crystal	symmetry	method	result
K2Hg3Te4	Ibam	r2SCAN+rVV10	calculated density 6.24 g/cm^3; ΔE vs. competing phases 24 meV per atom; cohesive energy 2.12 eV atom⁻¹
LaCd4	I4/mmm	r2SCAN	net spin moment 0.0 μB per atom
triclinic TlReO<sub>4</sub>	P-1, No. 2	r2SCAN+rVV10	rigidity modulus 10 GPa; E 26 GPa
EuMnSi	P63/mmc	r2SCAN	bulk modulus B<sub>0</sub> 51 GPa